At the hybrid DFT (HSE06) level, Rh on the Mo site in A15 Mo$_3$Ge (1 in every 24 substituted) shows a substitution energy E$_{sub}$ of 0.62 eV.

At the DFT (r2SCAN) level, In substituting for Cu in Ca2CuO3 (space group Immm) (1 in 5) shows a substitution energy E$_{sub}$ of 0.59 eV.